Simulation summary

Tl2Cu2AuBr6 in P-1 was studied in r2SCAN+rVV10, where its distance to the next valence band of its spin equals 0.08 eV.